When SbP (space group Fm-3m) is calculated with r2SCAN, the ΔEf is 0.16 eV atom⁻¹.